S-substituted GaN (P63mc, N-site dopant fraction 2.78%, dopant concentration 1.2×10²¹ cm⁻³) (periodic charge-neutral doping, pristine r2SCAN lattice constants, SOC not included) was studied in LAK on r²SCAN geometries (remark: the same calculation in HSE06 missed its lab check), where its Fermi level position with respect to the valence band edge (EF − Ev) equals 4.007 eV, its optical band gap widening equals 1.492 eV, its electron optical effective mass equals 0.465 mₑ and its unscreened plasma frequency equals 1.90 eV.

the dissociation of adsorbed Ni(CO)₄ into adsorbed Ni(CO)₃ and CO on mixed Al/Ni-terminated NiAl(110) precovered with 12.8 aluminum atoms per nm² (A = 0.94 nm²) was studied in harmonic transition-state theory on r²SCAN+rVV10//rev-vdW-DF2 (remark: the same calculation in rev-vdW-DF2 missed its lab check on clean surfaces' barriers; the saddle has no imaginary mode on a rigid slab; the surface itself rearranges; may be too fast, as any rise to the separated fragments isn't counted), where its log10 of the reaction probability per incident gas molecule at 300 °C equals -5.4.

Within PBE0-D3(BJ)//ωB97X-D3(BJ), the gas-phase dissociative ionization e⁻ + CuH(dmap) → Cu(dmap)⁺ + H + 2 e⁻ (dmap: 1-dimethylamino-2-propoxo) (remark: not checked against measurements) is found to have a thermochemical onset at 0 K of 9.20 eV.

The reaction aniline → C6H6N* + H* (by C-H scission, on the surface's metal atoms) on W(110) surface covered by half a monolayer of oxygen on triply coordinated sites in a (2×1) pattern (supercell area of 1.13 nm²) was studied in optB88-vdW//r²SCAN+rVV10 (remark: not checked against measurements), where its adsorbed-product state energy with respect to the isolated reactants equals -0.61 eV.